Simulation summary

Task: estimate the transition-state theory on r2SCAN+rVV10 result for the reaction [C4H9O3P]H* + RuCp2 → [C4H9O3P]Ru(C5H5)* + CpH (RuCp2 = bis(cyclopentadienyl)ruthenium) at a full inhibitor layer of butylphosphonic acid (bound by BuPO3H2 + OH* → PC4H10O3* + H2O; 3.4 per nm²) on amorphous SiO₂ with 4.1×10¹⁴ OH/cm² (1.45 nm² slab cell, gas phase at 10 Pa) (remark: not checked against measurements; one patch of a glass that a learned potential made; the slab has a lower form; with estimated vibrations).
Answer: activation energy of the reaction from the adsorbed state, from the local Arrhenius slope at 250 °C 2.57 eV, log10 of the attempt frequency for reaction from the adsorbed state in s⁻¹ at 250 °C 11.6, log10(k/s⁻¹) from the adsorbed state at 250 °C -13.2, log10 of the rate constant of the reverse reaction in s⁻¹ at 250 °C 1.4, Arrhenius activation energy of the gaseous product's desorption step, 250 °C 1.09 eV and log10 of the frequency factor for desorption of the gaseous product in s⁻¹ at 250 °C 17.6

Q: What does transition-state theory on ωB97M-V//r2SCAN+rVV10 give for the reaction [C2H4S2]H* + HfCl4 → [C2H4S2]HfCl3* + HCl at a full inhibitor layer of 1,2-ethanedithiol (bound by ethanedithiol + NH2* → C2H5S2* + NH3; 3.4 per nm²), less one molecule per cell, on amorphous Si₃N₄ film surface with NH₂ and NH site densities of 4.3 and 4.3 nm⁻², respectively (1.16 nm² slab cell, gas phase at 10 Pa) (remark: not checked against measurements; a lower path may exist; its edge-sharing tetrahedra may be unusually reactive; one patch of a glass that a learned potential made; the reference layer relaxed to a lower form; the slab has a lower form; with estimated vibrations)?
A: The activation energy of the reaction from the adsorbed state, from the local Arrhenius slope at 250 °C is 1.71 eV, the log10(k/s⁻¹) from the adsorbed state at 250 °C is -3.4, the log10 of the rate constant of the reverse reaction in s⁻¹ at 250 °C is 9.3 and the decadic logarithm of the reaction probability per incident molecule at 250 °C is -7.2.

Task: estimate the transition-state theory on optB88-vdW//r2SCAN+rVV10 result for the reaction O-[C3H9Si]* + Hf(NMe2)4 → O-Hf(NMe2)3* + [C3H9Si]NMe2 (Hf(NMe2)4 = tetrakis(dimethylamido)hafnium) at a full inhibitor layer of (dimethylamino)trimethylsilane (bound by SiMe3(NMe2) + H* → SiC3H9* + C2H7N; 3.9 per nm²) on amorphous Ta2O5 with 4.7 OH per nm² (1.27 nm² cell, gas at 10 Pa) (remark: not checked against measurements; from a constrained structure, not a true saddle; one patch of a glass that a learned potential made; the slab has a lower form; with estimated vibrations).
Answer: activation energy of the reaction from the adsorbed state, from the local Arrhenius slope at 250 °C 3.44 eV, log10(k/s⁻¹) from the adsorbed state at 250 °C -24.7 and decadic logarithm of the reaction probability per incident molecule at 250 °C -35.7

Q: What does transition-state theory on optB88-vdW//r2SCAN+rVV10 give for the reaction [C6H5O]* + MoCl5 → Cl* + [C6H5O]MoCl4 at a full inhibitor layer of phenol (bound by phenol + OH* → C6H5O* + H2O; 3.6 per nm²) on amorphous Al₂O₃ with 7.2×10¹⁴ OH/cm² (1.11 nm² slab cell, gas phase at 10 Pa) (remark: not checked against measurements; from a constrained structure, not a true saddle; one patch of a glass that a learned potential made; the constraint may raise the top; the products lie above the transition state; the slab has a lower form; with estimated vibrations)?
A: The activation energy of the reaction from the adsorbed state, from the local Arrhenius slope at 400 °C is 0.89 eV, the log10(k/s⁻¹) from the adsorbed state at 400 °C is 3.6 and the decadic logarithm of the reaction probability per incident molecule at 400 °C is -7.6.

Task: estimate the transition-state theory on rev-vdW-DF2//r2SCAN+rVV10 result for the reaction Hf(NMe2)4 → C8H23HfN4* + H* (by C-H scission; Hf(NMe2)4 = tetrakis(dimethylamido)hafnium) at a full inhibitor layer of 1,2,4-triazole (bound by triazole → C2H3N3*; 3.8 per nm²) on Ru (0001), bare (1.57 nm² slab cell, gas phase at 10 Pa) (remark: not checked against measurements; with estimated vibrations).
Answer: activation energy of the reaction from the adsorbed state, from the local Arrhenius slope at 250 °C 0.42 eV, log10(k/s⁻¹) from the adsorbed state at 250 °C 4.6, log10 of the rate constant of the reverse reaction in s⁻¹ at 250 °C 11.1 and decadic logarithm of the reaction probability per incident molecule at 250 °C -8.3

Task: estimate the transition-state theory on optB88-vdW//r2SCAN+rVV10 result for the reaction Mo(C6H6)2 → Mo(C6H6)* + C6H6 on amorphous HfO₂ with 6.7×10¹⁴ OH/cm² (1.19 nm² slab cell, gas phase at 10 Pa) (remark: r2SCAN+rVV10 missed its lab check on sticking probabilities; a lower path may exist; one patch of a glass that a learned potential made; the saddle covers only part of the step; the saddle may be that of another motion).
Answer: activation energy of the reaction from the adsorbed state, from the local Arrhenius slope at 250 °C 1.58 eV, log10(k/s⁻¹) from the adsorbed state at 250 °C -2.5 and log10 of the rate constant of the reverse reaction in s⁻¹ at 250 °C 9.5

Q: What does transition-state theory on rev-vdW-DF2//r2SCAN+rVV10 give for the reaction [C6H5N]H* + Ta(NMe2)5 → [C6H5N]Ta(NMe2)4* + HNMe2 (Ta(NMe2)5 = pentakis(dimethylamido)tantalum) at a full inhibitor layer of aniline (bound by aniline → C6H6N* + ½ H2; 2.0 per nm²) on W (110), bare (1.48 nm² slab cell, gas phase at 10 Pa) (remark: not checked against measurements; an unconfirmed saddle; with estimated vibrations)?
A: The activation energy of the reaction from the adsorbed state, from the local Arrhenius slope at 250 °C is 0.65 eV, the log10(k/s⁻¹) from the adsorbed state at 250 °C is 3.3, the log10 of the rate constant of the reverse reaction in s⁻¹ at 250 °C is 10.0 and the decadic logarithm of the reaction probability per incident molecule at 250 °C is -8.2.

Task: estimate the transition-state theory on rev-vdW-DF2//r2SCAN+rVV10 result for the reaction Ru(tmm)(CO)3 → Ru(tmm)(CO)2* + CO* (Ru(tmm)(CO)3 = tricarbonyl(trimethylenemethane)ruthenium) at a full inhibitor layer of trichloro(propyl)silane (bound by Si(nPr)Cl3 → SiC3H7Cl2* + Cl*; 2.0 per nm²), less one molecule per cell, on Cu (111), bare (1.48 nm² slab cell, gas phase at 10 Pa) (remark: not checked against measurements; a higher saddle may lie on the way; the inhibitors move aside, over an unknown barrier; with estimated vibrations).
Answer: activation energy of the reaction from the adsorbed state, from the local Arrhenius slope at 250 °C 0.47 eV, log10(k/s⁻¹) from the adsorbed state at 250 °C 8.5, log10 of the rate constant of the reverse reaction in s⁻¹ at 250 °C 5.6 and log10 of the forward rate per site in s⁻¹ at 250 °C, ignoring the reverse reaction 0.9